Computed values

the reaction AlH(N(CH3)2)2* → AlH(N(CH3)2)* + N(CH3)2* on Al-terminated NiAl(100); r²SCAN+rVV10//rev-vdW-DF2 (remark: the same calculation in rev-vdW-DF2 missed its lab check); forward activation barrier from the adsorbed reactant 0.97 eV; energy of the activated complex relative to the reactant in the gas phase -2.73 eV